DFT results

Compound & Space group & Method & Bulk modulus [GPa] \\
\hline
HfVSe2Te2 & P-3m1 & rVV10 & 38 \\
cubic IrRhHgGa & F-43m & PET-OMAD-S (machine-learned potential) & 198 \\
tetragonal ordered BaSr0.5Ca0.5Sb & P-4m2 & PET-MAD-S 1.6 (machine-learned potential) & 29 \\
cubic MgZnGe & F-43m & GGA-PBEsol & 62 \\